PBEsol (partly with r2SCAN force constants) + T-matrix and Boltzmann transport run on 4H-silicon carbide (space group P63mc), C-site Ga, polytype 4H, site C_h, q = -1, carrier scattering excluded, direction-averaged (remark: the same calculation in r2SCAN missed its lab check on dopants that give free carriers; the defect's scattering is probably a little low; rough, as it's largely extrapolated to long waves) finished: lattice thermal conductivity at 300 K (1e21 defects/cm³) = 62.1 W/(m K)